compound & symmetry & case & method & remark & energy relative to the unstrained structure [meV atom⁻¹] & ⟨σ$_∥$⟩ (tension positive) [GPa] \\
\hline
Sc$_2$GaAlN$_4$ & Cm, #8 & biaxially strained by -1.5% in the (001) plane & CHGNet 0.3.0 (machine-learned potential) & - & 4.015 & -4.308 \\
Mn3Al & I4/mmm & +2% biaxial strain in the (001) plane & r2SCAN & doubtful & 5.050 & 3.100 \\